First-principles data

Formula	Symmetry	Functional	Formation energy [eV per atom]
CoZn3O4	Pmc21	r²SCAN+U	-1.59